Simulation summary

According to MACE-MPA-0 (machine-learned potential), Pd replacing Pt (PdPt) (site 2 of 2) in NbPt3 in Pmmn (site fraction 1/24) has a substitution energy of 0.3 eV.
At the BEEF-vdW level, La substituting for Y in MgYCu2 in Fm-3m (1 in 8) (remark: doubtful: it includes the strain energy of another functional's geometry) shows a substitution energy of 0.2 eV.
According to r2SCAN, the (100) surface plane of YAgS2 in C2 (16.6 Å slab) has a mean distance to the nearest neighbour of 2.575 Å, a distance between the film's outermost nuclei of 16.21 Å and a shortest distance between two atoms of 2.420 Å.
At the PBEsol+DMFT level, Rh2AgAuP4O16 in C2/m shows a largest lasting moment of a d shell in the paramagnet of 0.032 μB and a largest instantaneous moment of a d shell of 1.067 μB.
According to TM, NiSn3 in P6_3/m (remark: doubtful: it includes the strain energy of another functional's geometry) has an energy of formation of -0.2 eV per atom.
According to r2SCAN, Co3Pd in P-6m2 has a volume of 12 Å³ per atom.
At the optB88-vdW level, a sheet of Sn2Se3 in P-3m1 (1 layer) shows a work function of 5.5 eV.
According to HSE12, a (110)-oriented film of Cs2CrF6 (≈13-Å-thick layer) has a largest spin moment on one atom of 1.757 μB.
According to LDA, As replacing Se (AsSe) (site 1 of 3) in Pb4Sn3S4Se3 in Cm (site fraction 1/9) (remark: doubtful: it includes the strain energy of another functional's geometry) has a substitution energy of 1.2 eV.
At the HSE06 level, the (110) surface plane of NbW4 in C2/m (8.5 Å slab) (remark: doubtful: it includes the strain energy of another functional's geometry) shows a surface energy of 3.9 J/m².
At the SevenNet-l3i5 (machine-learned potential) level, a neutral Cd-on-Mg antisite defect (CdMg) (site 1 of 3) in ordered Mg0.75Cd0.125Zn0.125S in P4/mmm (32-atom cell, chemical potentials of the pure elements) shows a defect formation energy of 1.9 eV.
According to r²SCAN+rVV10, Pd replacing Pt (PdPt) in PtAg3 in P-6m2 (site fraction 1/9) has a density of states within about 0.4 eV of the Fermi level of 0.321 states/eV per atom.
According to r²SCAN+D3(BJ), a sheet of TaWMo3S10 in Cm (1 layer) has a calculated band gap of 0.0 eV.
According to N12, the (100) surface plane of Cd2HgS3 in Cmc2_1 (12.4 Å slab) has a calculated band gap of 1.4 eV.
At the PBEsol level, In replacing Au (InAu) in auricupride (AuCu3) (site fraction 1/8) shows a density of states within about 0.4 eV of the Fermi level of 0.311 states/eV per atom.
According to PBEsol, a neutral La-on-Al antisite defect (LaAl) (4-fold site) in La2AuZn4Al3 in P-4m2 (30-atom cell, chemical potentials of the pure elements) has a defect formation energy of 0.9 eV.
At the PET-OMat-S (machine-learned potential) level, Au replacing Cu (AuCu) in ZrNiCuAl in F-43m (site fraction 1/8) shows a substitution energy of 0.0 eV.
According to PBEsol, the (110) surface of MgAgBi in F-43m (11.7 Å film) has a work function of 4.1 eV.
According to HSEsol, the (010) surface plane of MnNi5 in Cmmm (15.7 Å slab) has a net moment of 1.3 μB per atom.
According to HSE06, the (001) surface plane of Mo4AlS8 in I-4m2 (4.8 Å slab) has a net moment of 0.1 μB per atom.
According to PBEsol, Ba2Pd3AuSn4 in P-4m2 has a density of states within about 0.4 eV of the Fermi level of 0.532 states/eV per atom.
At the optB88-vdW level, a neutral vanadium-on-Hf antisite defect in Hf2V3Rh in R-3m (24-atom cell, chemical potentials of the pure elements) (remark: doubtful: it includes the strain energy of another functional's geometry) shows a defect formation energy of 1.1 eV.
According to HSE06, YWN3 in Pmc2_1 has a lattice constant a of 3.573 Å, a lattice constant b of 5.930 Å, a lattice constant c of 6.052 Å, a density of 8.152 g/cm³, a mean distance to the nearest neighbour of 1.936 Å and a shortest distance between two atoms of 1.797 Å.
At the r2SCAN level, Mo replacing W (Mo_W) in VW2CN2 in P-6m2 (site fraction 1/8) shows a density of states within about 0.4 eV of the Fermi level of 0.353 states/eV per atom.